DFT results

Mn<sub>2</sub>Fe<sub>2</sub>PdNi [P2/m] by MACE-MPA-0 (machine-learned potential) (remark: without LO-TO splitting) => highest zone-center phonon 250 cm-1